the tetragonal ScPtCu₂ (111) surface (P4/mmm, #123) was studied in r2SCAN, where its electron work function equals 4.17 eV.
the pyrochlore Tl₂Mn₂O₇ (211) surface was studied in r2SCAN, where its electron work function equals 5.49 eV.
Within r2SCAN, the cubic Sc₆Mg₂C (110) surface (Fm-3m, #225) is found to have an electron work function of 3.38 eV.
the monoclinic BaBiSb (011) surface (P2₁/m, #11) was studied in r2SCAN+rVV10, where its electron work function equals 3.84 eV.
Within r2SCAN, the cubic Sr₃GaO (221) surface (Pm-3m, #221) is found to have an electron work function of 2.60 eV.
the tetragonal PaZrCo (111) surface (P4/mbm, #127) (no spin) was studied in r2SCAN, where its electron work function equals 3.53 eV.
Within r2SCAN, the cubic Nb₂TcOs (110) surface (Fm-3m, #225) is found to have an electron work function of 4.45 eV.
Within r2SCAN, the tetragonal CaPd₄Sb₂ (310) surface (P4₂/mnm, #136) is found to have an electron work function of 4.11 eV.
the hexagonal Er₃GeN₂ (21-30) surface (P6₃/mmc, #194) was studied in r2SCAN, where its electron work function equals 2.61 eV.
Within r2SCAN, the (112) surface of ZrNi2Si2 (I4/mmm) (no spin) is found to have an electron work function of 4.65 eV.
The (10-1) surface of Y3N2 (C2/m) was studied in r2SCAN+rVV10, where its electron work function equals 2.52 eV.
Within r2SCAN, the rhombohedral Li₂AgIn₂ (01-18) surface (R-3m, #166) is found to have an electron work function of 3.65 eV.
the tetragonal NiRhAl₂ (103) surface (P4/mmm, #123) (no spin) was studied in r2SCAN, where its electron work function equals 4.54 eV.
Within r2SCAN+rVV10, the tetragonal Hf₄In₅Al (120) surface (P4/m, #83) is found to have an electron work function of 4.19 eV.
the orthorhombic Ca₃Cu₄ (011) surface (Cmcm, #63) was studied in r2SCAN, where its electron work function equals 2.77 eV.
the orthorhombic Mo₂RuB₂ (100) surface (Pnnm, #58) was studied in r2SCAN, where its electron work function equals 4.47 eV.
Within r2SCAN, the orthorhombic TaPt₂ (013) surface (Immm, #71) is found to have an electron work function of 4.99 eV.
the tetragonal Mn₂FeAl₃ (103) surface (P4/mmm, #123) was studied in r2SCAN, where its electron work function equals 4.60 eV.
Within r2SCAN, the orthorhombic YCu₆In₆ (011) surface (Immm, #71) is found to have an electron work function of 4.27 eV.
Within r2SCAN, the hexagonal CaNi₂Si (0001) surface (P6₃/mmc, #194) (no spin) is found to have an electron work function of 2.27 eV.
Within r2SCAN, the monoclinic Ca₃CoC₄ (001) surface (C2/m, #12) (no spin) is found to have an electron work function of 2.36 eV.
Within r2SCAN, the orthorhombic Nd₂GaTe (010) surface (Cmcm, #63) is found to have an electron work function of 3.59 eV.
The (210) surface of Rh2As (Pnma) was studied in PBEsol, where its electron work function equals 4.88 eV.
the hexagonal PrCrGe₃ (0001) surface (P6₃/mmc, #194) was studied in r2SCAN, where its electron work function equals 3.85 eV.